compound; symmetry; system; method; frequency ω at which the normalized cumulative κ_L of 100 nm grains reaches 50% [cm-1]; frequency ω at which the normalized cumulative κ_L of 100 nm grains reaches 90% [cm-1]
BiNi2ScO6; R3; temperature: 600 K; r2SCAN+U; 72; 201
Ca8P5Cl; I-4; temperature: 600 K; r2SCAN; 66; 231
BiGaSeO6; P-31c; temperature: 600 K; r2SCAN; 81; 374
Ca2Si5N8; Cc; temperature: 600 K; r2SCAN; 118; 617